Simulation summary

r²SCAN+rVV10 run on Na₅AgAs₂ in P6₃/mmc, no. 194 finished: energy separation between the two highest valence bands = 0.00 eV
r²SCAN+rVV10 run on TlCuTiTe3 in P21/m finished: energy separation between the two highest valence bands = 0.02 eV
DFT-r2SCAN run on Na4In3AsS8 in R-3m finished: energy separation between the two highest valence bands = 0.53 eV
DFT-r2SCAN run on Ag₃RuF₇ in Cm, no. 8 finished: energy separation between the two highest valence bands = 0.00 eV
DFT-r2SCAN run on K2Pb(SeO3)2 in R-3m finished: energy separation between the two highest valence bands = 0.53 eV
r²SCAN+rVV10 run on C₂₆H₁₀F₂N₄Se₂ in P1̄, no. 2 finished: energy separation between the two highest valence bands = 0.42 eV
r²SCAN+rVV10 run on C₇H₄F₂O₂ in P2₁/c, no. 14 finished: energy separation between the two highest valence bands = 0.00 eV
DFT-r2SCAN run on LiLu(CN₂)₂ in Pbcn, no. 60 finished: energy separation between the two highest valence bands = 0.00 eV
r²SCAN+rVV10 run on K₂NaI₃ in Immm, no. 71 finished: energy separation between the two highest valence bands = 0.00 eV
DFT-r2SCAN run on RbCuHfSe₂S in Cmcm, no. 63 finished: energy separation between the two highest valence bands = 0.30 eV
DFT-r2SCAN run on Ca₄Sn₃GeN₈ in R3̄m, no. 166 finished: energy separation between the two highest valence bands = 0.02 eV
r²SCAN+rVV10 run on K₂PbCd₂Te₄ in C2/m, no. 12 finished: energy separation between the two highest valence bands = 0.63 eV
DFT-r2SCAN run on Ca₃Hf₃WN₈ in R3̄m, no. 166 finished: energy separation between the two highest valence bands = 0.00 eV
r²SCAN+rVV10 run on Y2GeCl2 in P-3m1 finished: energy separation between the two highest valence bands = 0.00 eV
DFT-r2SCAN run on Rb₂InRhO₄ in P3̄m1, no. 164 finished: energy separation between the two highest valence bands = 0.86 eV
DFT-r2SCAN run on K₄Zn₃SnF₁₂ in Im3̄m, no. 229 finished: energy separation between the two highest valence bands = 2.22 eV
r²SCAN+rVV10 run on C14H15Br2NO in P-1 finished: energy separation between the two highest valence bands = 0.06 eV
DFT-r2SCAN run on Rb₂ZrH₆ in Ama2, no. 40 finished: energy separation between the two highest valence bands = 0.17 eV
r²SCAN+rVV10 run on Sr₂HgI₄ in R3̄m, no. 166 finished: energy separation between the two highest valence bands = 0.71 eV
r²SCAN+U run on CaLaCoO4 in I4mm finished: energy separation between the two highest valence bands = 0.00 eV
DFT-r2SCAN run on beta-barium metaphosphate finished: energy separation between the two highest valence bands = 0.00 eV
DFT-r2SCAN run on Na₂PtS₃ in C2/m, no. 12 finished: energy separation between the two highest valence bands = 0.09 eV
DFT-r2SCAN run on Cs3HS2O8 in C2/m finished: energy separation between the two highest valence bands = 0.00 eV
DFT-r2SCAN run on sodium thiosulfate in P2₁/c, no. 14 finished: energy separation between the two highest valence bands = 0.00 eV
r²SCAN+rVV10 run on RbICl₄ in I4/mcm, no. 140 finished: energy separation between the two highest valence bands = 0.00 eV
r²SCAN+rVV10 run on CsK₂AsS₄ in I4̄2m, no. 121 finished: energy separation between the two highest valence bands = 0.00 eV
DFT-r2SCAN run on BaLaAuO3 in Cmcm finished: energy separation between the two highest valence bands = 0.04 eV
DFT-r2SCAN run on Na4CuAuAs2 in C2/m finished: energy separation between the two highest valence bands = 0.12 eV
r²SCAN+rVV10 run on C₁₅H₁₂BrClN₂O₃ in Cc, no. 9 finished: energy separation between the two highest valence bands = 0.00 eV
DFT-r2SCAN run on Mg₃Al₁₄O₂₄ in Cm, no. 8 finished: energy separation between the two highest valence bands = 0.29 eV
r²SCAN+rVV10 run on La₃YSe₆ in Pnnm, no. 58 finished: energy separation between the two highest valence bands = 0.10 eV
r²SCAN+rVV10 run on Ba₃NbAs₃O in Pnma, no. 62 finished: energy separation between the two highest valence bands = 0.00 eV